Computed values

[rev-vdW-DF2] MoOCl₄ adsorbed on TiN(111) with O occupying all sites of the next N layer, non-dissociative adsorption, θ = 1.08 nm⁻² (remark: an idealized termination; a bond of the surface opens): shortest bond from adsorbate Cl to surface Ti = 2.47 Å
[r²SCAN+rVV10] HCl adsorbed on bare anatase TiO2(101), coverage 0.86 per nm², intact: shortest bond from adsorbate Cl to surface Ti = 2.85 Å, shortest hydrogen bond (Cl-H···O, from the adsorbate's H to the acceptor) = 1.81 Å, largest change in Cl-H bond length on adsorption = 0.046 Å